DFT results

1. diamond cubic Si in Fd-3m, cubic, substitutional palladium: r2SCAN with HSE06 band edges (remark: unreliable, as a larger cell changes the relaxation energy greatly) lattice reorganization energy λ (e⁻ capture, initial q = +1) 0.19 eV, average phonon energy for electron capture in charge state +1 33 meV